{"formula": "SiMe3Cl adsorbed on bare Cu(110)", "case": "coverage 0.93 per nm², intact", "xc": "rev-vdW-DF2", "remark": "the same calculation in r2SCAN+rVV10 missed its lab check", "E_ads (negative for stable adsorption) [eV]": -0.57}
{"formula": "Zn2SnO4 (P4122) with Hf on 6.25% of the Sn sites (7.7×10²⁰ cm⁻³)", "case": "periodic array of neutral dopants, at the undoped r2SCAN lattice, no spin-orbit coupling", "xc": "LAK on r²SCAN geometries", "remark": "not checked against measurements", "CB velocity ratio (doped/undoped, corrected for zone folding, at the E_F expected for 1 e⁻ per dopant)": 0.99, "conduction-band spectral weight after unfolding, at the energy one electron per impurity atom would reach [%]": 98, "Hf contribution to the conduction band at the energy reached by filling it with one electron per dopant [%]": 0.3, "site-projected conduction-band weight (replaced atom, before doping, at the level reached with one electron per dopant) [%]": 1.4}
{"formula": "the gas-phase protolysis Ti(OH)F3 + H2O → Ti(OH)2F2 + HF", "xc": "transition-state theory with Eckart tunneling on PBE0-D3(BJ)//ωB97X-D3(BJ)", "remark": "the same calculation in ωB97M-V missed its lab check on rates", "log₁₀[k_∞(100 °C)/(cm³ molec⁻¹ s⁻¹)]": -19.0, "log₁₀[k_∞(200 °C)/(cm³ molec⁻¹ s⁻¹)]": -17.9, "log₁₀[k_∞(300 °C)/(cm³ molec⁻¹ s⁻¹)]": -17.2, "log₁₀[k_∞(400 °C)/(cm³ molec⁻¹ s⁻¹)]": -16.7}
{"formula": "polar o-HfO₂ with 6.25% of the cations replaced by Sr and 3.12% of the O sites left vacant as compensation", "case": "film orientation (111), biaxial strain 0%, one Hf₃₀Sr₂O₆₂ SQS, switching path: uniform, polar ↔ spacer layer swap", "xc": "LDA", "remark": "not checked against measurements", "ferroelectric switching energy barrier [meV per formula unit]": 69.3, "energy difference between the reversed and initial states at fixed dopant positions [meV per formula unit]": 58.2, "spontaneous polarization P_s (half the switched charge along c) [μC/cm2]": 49.3}
{"formula": "the gas-phase insertion MoBr4 + SiCl2 → Mo(SiBrCl2)Br3", "xc": "ωB97X-D3(BJ)", "Hirshfeld charge on Mo in the product [e]": 0.41, "Hirshfeld charge on Si in the product [e]": 0.15}
{"formula": "elementary step HfH(NH)Cl* → HfH(NH)* + Cl* at the Hf/N-terminated (100) surface of HfN", "xc": "harmonic transition-state theory on rev-vdW-DF2", "remark": "this method missed its lab check on barriers", "200 °C forward rate constant, log10(k/s⁻¹)": 2.6, "300 °C forward rate constant, log10(k/s⁻¹)": 4.4, "400 °C forward rate constant, log10(k/s⁻¹)": 5.7, "log10 of the reverse rate constant in s⁻¹ at 300 °C, per site at unit coverages": 8.4}
{"formula": "thermal ALD of Ru on Ru(0001) from Ru(cymene)(chd), then H2O", "case": "doses: 10 Pa for 2 s then 100 Pa for 10 s, with 5 s purges, chd: 1,3-cyclohexadiene, cymene: p-cymene", "xc": "a mean-field microkinetic model on r²SCAN+rVV10//rev-vdW-DF2 (worse than guessing on published processes)", "remark": "this model missed its lab check; the model has no sink for the precursor's carbon, so any that stays limits growth; no growth of Ru, with solid C favoured; that may be false, as this functional puts deposition too far uphill", "net growth per cycle of ruthenium at a deposition temperature of 300 °C [atoms/nm²]": 0.092}
{"formula": "gas-phase protonolysis TS for WHCl₅ + H₂ → WH₂Cl₄ + HCl", "case": "on the singlet surface", "xc": "ωB97X-D3(BJ)", "unsigned imaginary frequency ν_i [1/cm]": 819, "bond length d_W–H of the additional bond between the two reacting species [Å]": 2.09, "Mayer bond order (MBO) of the additional W–H bond linking the reactants": 0.14, "sum of Hirshfeld atomic charges Σq over the fragment from reactant 1 [e]": -0.06}
{"formula": "product complex for the gas-phase ligand-exchange reaction TaHI₄ + AlH₃ → TaH₂I₃ + AlH₂I", "case": "2S+1 = 1", "xc": "ωB97X-D3(BJ)", "ΔS(298 K, 1 bar) relative to separated reactants [J/(mol K)]": -150.0, "bond length d_Ta–Al of the additional bond between the two reacting species [Å]": 2.88, "Mayer bond order (MBO) of the additional Ta–Al bond linking the reactants": 0.34, "bond length d_Ta–H of the additional bond between the two reacting species [Å]": 1.82, "Mayer bond order (MBO) of the additional Ta–H bond linking the reactants": 0.58, "bond length d_I–Al of the additional bond between the two reacting species [Å]": 2.59}
{"formula": "oxygen vacancy with incorporated nitrogen near the interface between amorphous Al₂O₃ and the amorphous InGaZnO₄ beneath it", "case": "depth in a-InGaZnO₄ = 1.5 Å, relative to interface 1", "xc": "r²SCAN", "remark": "one site in one model; a metastable level in HSE06; the glass itself may hold the carrier; the defect moves or rebonds away from this site; a nearby site is lower; a lower state of another sort isn't counted; includes a wider rearrangement of the stack; the same calculation in HSE06 missed its lab check", "E_t − E_v (+4/+3), a-InGaZnO₄ [eV]": 1.49}
{"formula": "CoSi2", "sg": "Fm-3m", "case": "Rh migration by the vacancy mechanism, on Co's site, paired with a vacancy of Co", "xc": "PBEsol on r²SCAN geometries", "remark": "not checked against measurements", "E_b(solute–vacancy), with E_b > 0 for attraction [eV]": 0.00}
{"formula": "formation of Al(CH₃CH(CH₂)CH₃)2I* and TiI₃* from Al(CH₃CH(CH₂)CH₃)2* and TiI₄* on the Al termination of Al₃Ti(110)", "xc": "harmonic transition-state theory on optB88-vdW//rev-vdW-DF2", "remark": "the same calculation in rev-vdW-DF2 missed its lab check on barriers", "log10(k_f/s⁻¹) at 200 °C, per site at unit coverages": 5.7, "log10(k_f/s⁻¹) at 300 °C, per site at unit coverages": 6.8, "log10(k_f/s⁻¹) at 400 °C, per site at unit coverages": 7.6, "log10 of the reverse rate constant in s⁻¹ at 300 °C, per site at unit coverages": 7.9}
{"formula": "single Ta atom adsorbed on the pristine β-Si₃N₄(0001) surface", "xc": "rev-vdW-DF2", "remark": "the same calculation in r2SCAN+rVV10 missed its lab check on metal adatoms; the surface is metastable, as it has a lower form", "adatom adsorption energy, E_ads = E(slab+atom) − E(slab) − E(atom) [eV]": -8.706}
{"formula": "zinc-blende gallium arsenide", "sg": "F-43m", "case": "nearest-neighbor Si_Ga–Zn_Ga pair, charge 0, Cs symmetry, atom: the defect's Si, with 4 As as neighbours", "xc": "r²SCAN", "largest wavenumber from the one-atom partial Hessian (rest of the lattice frozen) [1/cm]": 351, "middle principal Einstein frequency of the atom with the rest of the lattice held fixed [1/cm]": 340, "lowest vibrational wavenumber from the single-atom partial Hessian (all other atoms frozen) [1/cm]": 337}
{"formula": "amorphous 1:3:2 indium-gallium-zinc oxide", "case": "O atom (bonded to 2 In, 1 Ga and 1 Zn at 1.94 to 2.24 Å), pristine, quenched model 8", "xc": "r²SCAN", "remark": "such values missed their lab check; a learned potential made the glass", "¹⁷O C_Q [MHz]": -2.90, "asymmetry parameter η of the electric field gradient tensor": 0.83}
{"formula": "decomposition of surface-bound CH₃CH₂I to surface-bound CH₂CH₂I and H on Ir(111) with 2.9 coadsorbed CH₂CHCH₂ per nm²", "case": "1.03 nm² surface supercell", "xc": "RPBE//rev-vdW-DF2", "remark": "the layer rearranges into a higher form than its reference, and a lower one may exist; further bonds break past the saddle; the top lies below the separated reactants or products", "reverse activation barrier from the separately adsorbed products [eV]": -0.13, "transition-state energy relative to that on the clean surface, both referenced to the gas phase [eV]": 1.20}
{"formula": "surface-hydroxylated bixbyite-structured In₂O₃(111) bearing 3.4 bridge-bonded OH per nm²", "case": "O atom (in C2H6InO3; bonded to C and O) of the adsorbed product of the step O-InMe2* + O3 → O-InMe(CH2-OOOH)* (earlier: InMe3 binds at O-H and loses Me as CH4), coverage 0.56 × 10¹⁴ cm⁻²", "xc": "r²SCAN ΔSCF on r²SCAN+rVV10 geometries", "remark": "not checked against measurements; the product may have lower forms; less sure, as electrons probably drifted into a level that the hole pulls down", "O 1s core-electron binding energy shift (ΔCEBE) relative to O bound to O in an isolated O₃ molecule [eV]": -3.93, "final-state contribution to the O 1s core-level shift relative to O bonded to O in gas-phase O₃ [eV]": -2.59}
{"formula": "low quartz (silica)", "case": "Bᵢ defect, net spin moment: 0 μB for charge +3, 1 μB for charge +2", "xc": "HSE06", "remark": "one charge is never the lowest (negative U); an unsure charge correction; the carrier changes its orbital on the way; one vibration describes it poorly; such barriers missed their lab check, and real ones can be far lower", "classical hole capture barrier at charge +2 from the configuration coordinate diagram [eV]": 0.00}
{"formula": "rutile tin dioxide", "sg": "P4₂/mnm", "case": "nearest-neighbor Zn_Sn–V_O pair, most favourable atomic arrangement for each defect charge", "xc": "r²SCAN", "remark": "not checked against measurements", "lowest eigenvalue of the elastic dipole tensor in charge state 0 (positive for lattice expansion) [eV]": -5.2, "P_2 (q = 0), elastic dipole tensor eigenvalue with P_1 ≤ P_2 ≤ P_3 (positive for expansion) [eV]": -0.1, "elastic dipole tensor, max. principal value (q = 0, > 0 for expansion) [eV]": 6.5}
{"formula": "the reaction Rh(cod)(Cp)* → Rh(Cp)* + cod* on Rh(111) precovered with 1.3 (Cp) per nm²", "case": "1.57 nm² cell, cod: 1,5-cyclooctadiene", "xc": "optB88-vdW//rev-vdW-DF2", "remark": "the same calculation in rev-vdW-DF2 missed its lab check on clean surfaces' barriers; DFT didn't follow the whole path", "reaction barrier measured from the adsorbed reactant [eV]": 1.51, "saddle-point energy with respect to the gaseous reactant [eV]": 0.30}
{"formula": "rs-GaN with 12.5 cation% Mg and 12.5 cation% Ge", "case": "fully relaxed, single Ga₃₆Mg₆Ge₆N₄₈ SQS", "xc": "PBEsol", "remark": "the same calculation in r2SCAN+rVV10 missed its lab check", "energy relative to the wurtzite phase [meV per formula unit]": 662.7}
{"formula": "SiH₂I₂* scission to SiH₂I* + I* on Si-terminated PtSi (011) (axis convention b < a < c) precovered by 15.8 Si nm⁻²", "case": "1.58 nm² surface supercell", "xc": "rev-vdW-DF2", "remark": "the search may have missed a lower arrangement of the layer", "stretched Si-I bond length in the TS geometry (bond breaking) [Å]": 2.61, "abs(ν_imag) at the TS, rigid slab [1/cm]": 29, "q_Bader(ads) at the TS [e]": -0.13, "ZPVE correction to the forward barrier height [eV]": -0.03}
{"formula": "amorphous In-Zn oxide (In:Zn = 5:1)", "case": "In atom (neighbours O at 2.07, 2.14, 2.16 and 2.33 Å; H at 1.81 Å; nearest metal Zn at 3.30 Å; 1.81 Å from the defect) at an O vacancy holding two H (charge +2; as one H on metal and a hydroxyl; the missing O was bonded to 3 In; nearest metals In at 1.9 Å, In at 2.2 Å, In at 2.7 Å, In at 3.1 Å and In at 3.3 Å)", "xc": "LAK on r²SCAN geometries", "remark": "such values missed their lab check, which had only other elements; a learned potential made the glass", "C_Q(¹¹⁵In) [MHz]": 153, "asymmetry parameter η of the electric field gradient tensor": 0.19}
{"formula": "amorphous 2:3:1 indium-gallium-zinc oxide", "case": "In atom (bonded to 6 O at 2.14 to 2.21 Å), pristine, quenched model 7", "xc": "HSE06 on r²SCAN geometries", "remark": "such values missed their lab check, which had only other elements; a learned potential made the glass", "C_Q(¹¹⁵In) [MHz]": 94}
{"formula": "amorphous 1:4:1 indium-gallium-zinc oxide", "case": "O atom (bonded to 1 In and 2 Ga; 2.75 Å from the defect) at an O vacancy holding one H (charge -1; as H on metal; the missing O was bonded to 1 In, 1 Ga and 1 Zn; nearest metals Ga at 1.7 Å, In at 2.0 Å, Zn at 2.2 Å, Ga at 3.2 Å and Ga at 3.7 Å)", "xc": "HSE06 on r²SCAN geometries", "remark": "such values missed their lab check; a learned potential made the glass; metals trap two of the electrons, and in HSE06 such forms are almost never as stable as charge +1", "¹⁷O C_Q [MHz]": 6.21}
{"formula": "cubic ZnS (F-43m) with Br on 3.12% of the S sites (8.0×10²⁰ cm⁻³)", "case": "periodic array of neutral dopants, at the undoped r2SCAN lattice, no spin-orbit coupling", "xc": "LAK on r²SCAN geometries", "remark": "not checked against measurements; the Fermi level is uncertain; the sampled k-points may miss some valleys", "penetration of the Fermi level into the conduction band [eV]": 0.910}
{"formula": "gaseous RhCp(chd)", "case": "name: (1,3-cyclohexadiene)(cyclopentadienyl)rhodium", "xc": "G0W0@ωB97X-D3(BJ)//ωB97X-D3(BJ)", "remark": "not checked against measurements", "vertical ionization energy from occupied level 13 (counted from the HOMO, degenerate levels as one) [eV]": 14.3, "vertical ionization energy from occupied level 14 (counted from the HOMO, degenerate levels as one) [eV]": 15.3, "vertical ionization energy from occupied level 15 (counted from the HOMO, degenerate levels as one) [eV]": 16.3, "vertical ionization energy from occupied level 16 (counted from the HOMO, degenerate levels as one) [eV]": 16.9, "vertical ionization energy from occupied level 17 (counted from the HOMO, degenerate levels as one) [eV]": 17.5, "vertical ionization energy from occupied level 18 (counted from the HOMO, degenerate levels as one) [eV]": 17.8}
{"formula": "SiH3Cl adsorbed on Si-terminated NbSi2(10-12) precovered with 6.5 Br per nm²", "case": "1.53 nm² cell", "xc": "rev-vdW-DF2", "remark": "a rough estimate, and no saddle; the path's top lies elsewhere", "energy for the molecule to squeeze through the adlayer, with the gas-phase molecule as zero [eV]": 0.56}
{"formula": "zinc-blende gallium phosphide", "sg": "F-43m", "case": "Arᵢ defect, at the global minimum of its migration energy profile", "xc": "r²SCAN", "remark": "not checked against measurements", "relaxation volume in charge state 0 [Å³]": 27.9}
{"formula": "amorphous 1:2:1 indium-gallium-zinc oxide", "case": "Ga atom (bonded to 4 O at 1.83 to 1.86 Å), pristine, quenched model 8", "xc": "HSE06 on r²SCAN geometries", "remark": "such values missed their lab check; a learned potential made the glass", "⁷¹Ga quadrupolar coupling constant C_Q [MHz]": 10.0}
{"formula": "anatase TiO2 with 2 La for Ti and 1 W for Ti in 16 formula units", "case": "lowest arrangement found, stress-free, space group P1, the ideal anatase cell's axes a ≤ b", "xc": "PBEsol on r²SCAN+rVV10 geometries", "remark": "not checked against measurements", "mean Born effective charge Z*_aa of Ti [e]": 6.25, "mean titanium dynamical effective charge along the b axis [e]": 6.08, "mean titanium Born dynamical charge along c [e]": 5.22, "mean Born effective charge Z*_aa of W [e]": 8.54, "mean tungsten dynamical effective charge along the b axis [e]": 6.90, "mean tungsten Born dynamical charge along c [e]": 7.50}
{"formula": "amorphous In-Zn oxide (In:Zn = 2:1)", "case": "Zn atom (bonded to 3 O; to 4 O without the defect; 3.25 Å from the defect) at interstitial H (charge -1; as a hydroxyl; nearest metals In at 2.2 Å, In at 2.5 Å, Zn at 2.5 Å, In at 2.9 Å and Zn at 3.2 Å)", "xc": "r²SCAN", "remark": "such values missed their lab check; a learned potential made the glass; it may ionize in a larger cell; metals trap two of the electrons, and in HSE06 such forms are almost never as stable as charge +1", "⁶⁷Zn quadrupolar coupling constant C_Q [MHz]": 49.1, "asymmetry parameter η of the electric field gradient tensor": 0.33}